Calculated properties

| Crystal | System | Method | Remark | α_iso (static, electronic) [Å³] |
|---|---|---|---|---|
| gaseous LaH(OiPr)2 | name: hydridodiisopropoxolanthanum | ωB97M-V without VV10//ωB97X-D3(BJ) | not checked against measurements | 20.4 |
| gaseous SeCl(OtBu) | name: (tert-butoxo)chloroselenium | ωB97M-V without VV10//ωB97X-D3(BJ) | not checked against measurements | 14.5 |
| gaseous CoCp(C2Me2) | name: (2-butyne)(cyclopentadienyl)cobalt | ωB97M-V without VV10//ωB97X-D3(BJ) | not checked against measurements; a ground state's spin is unsure | 19.5 |